DFT results

HSE06 predicts that Zr2N [I4_1/amd] has a ΔHf of -1.35 eV per atom.
r²SCAN+D3(BJ)-ATM predicts that Sr3As2O8 [R-3m] has a ΔHf of -2.57 eV per atom. As measured, it has a formation enthalpy of -3317.1 kJ/mol (298 K).
r2SCAN gives stannite-type Cu2HgSiTe4 a ΔHf of -0.15 eV per atom.
PBEsol gives ordered TiNiGe0.5Si0.5 [R3m] a ΔHf of -0.79 eV per atom.
SCAN+rVV10 predicts that Li2TlGaTe4 [I-4] has a ΔHf of -0.57 eV per atom.
PBEsol gives Sr2AgGa [P4/mmm] a ΔHf of -0.29 eV per atom.
LDA+SOC gives SnSi4C [Imm2] (remark: doubtful: it includes the strain energy of another functional's geometry) a ΔHf of 0.37 eV per atom.
r2SCAN predicts that LiNbO3-type MgTiO3 [R3c] has a ΔHf of -3.27 eV per atom. Measurements on MgTiO3 (R-3) find a formation enthalpy of -1571.1 kJ/mol (298 K).
PBEsol predicts that Zn2HfO4 [Pbam] has a ΔHf of -2.27 eV per atom.
SevenNet-0 (machine-learned potential) gives ilmenite-type ZnTiO3 a ΔHf of -2.42 eV per atom. When it is measured, the formation enthalpy is -2.681 eV/atom (298 K).
r2SCAN gives Na2LiRhH6 [P-3m1] a ΔHf of -0.44 eV per atom.
PET-OMat-S (machine-learned potential) gives ZrCoGa5 [P4/mmm] a ΔHf of -0.43 eV per atom.